DFT results

1. ZnBe7O8 (P3m1), temperature: 300: r2SCAN max. principal κ_L (300 K, BTE, r2SCAN) 51.55 W/(m K), directionally averaged lattice thermal conductivity κ_l at room temperature for a monoisotopic composition (Peierls–Boltzmann equation, r2SCAN) 46.89 W/(m K), four-phonon scattering fraction for heat-carrying modes at room temperature from the Boltzmann transport equation with r2SCAN 3.8 %, thermal-conductivity-weighted median phonon mean free path at room temperature from r2SCAN BTE calculations 53.4 nm, κ_lat along the a axis at room temperature from the phonon Boltzmann equation in r2SCAN 41.70 W/(m K), lattice thermal cond. κ_latt ∥ b (T = 300 K, r2SCAN, Boltzmann eq.) 41.70 W/(m K)
2. B5 Be1 Hf3 (P-62m): r2SCAN mean atomic volume 10 Å³ per atom
3. CrMn4Cu2Al5Si6 (R-3m): r2SCAN, with independent particles k_film(365 nm) 2.66, optical constant n of the film at a wavelength of 365 nm 3.10
4. wurtzite MgTe (P63mc): Boltzmann equation in r2SCAN+rVV10 fraction of the phonon thermal conductivity carried by interband tunneling at room temperature (r2SCAN BTE) 0.00 %, ratio of maximum to minimum directional lattice thermal conductivity at room temperature from the Boltzmann transport equation with the r2SCAN functional 1.21, lattice thermal conductivity along the least conductive direction at room temperature (BTE, r2SCAN) 12.61 W/(m K), average phonon linewidth-to-frequency ratio at room temperature from the Boltzmann transport equation with r2SCAN 0.90 %, κ_l,avg (300 K, phonon BTE, r2SCAN) 13.48 W/(m K), average lattice thermal conductivity at room temperature for a grain size of 20 nm (r2SCAN+rVV10) 2.8 W/(m K)
5. NOF3 (trifluoramine oxide) (P21/c), (001) slab: r2SCAN+rVV10 ionization energy 10.1 eV
6. V2 Zn1 (Fmmm): r2SCAN mean atomic volume 13 Å³ per atom
7. S3 Sn2 Th2 Y1 (I4/mmm): r2SCAN+rVV10 mean atomic volume 24 Å³ per atom
8. Gd2 O15 W4 (P21/c): r2SCAN, with HSE06's ε∞ ω_max(Γ) with LO–TO splitting 1013 cm⁻¹, wavenumber span over which the real part of the dielectric function ε_1 is negative, within 770 to 1250 cm⁻¹ 47 cm⁻¹
9. Ir1 O4 V1 (I41md): r2SCAN+U net magnetic moment μ 0.3 μ_B/atom
10. ζ-Ti4N3: anisotropic Eliashberg theory in r2SCAN T_c (anisotropic Eliashberg, r2SCAN, any SOC correction included) 2.9 K
11. Gd3 O1 Zn1(310) surface (Pm-3m): r2SCAN γ_surf 1.0 J m⁻²
12. Co3Ga3O8 (R-3m): r2SCAN net magnetic moment μ 0.0 μ_B/atom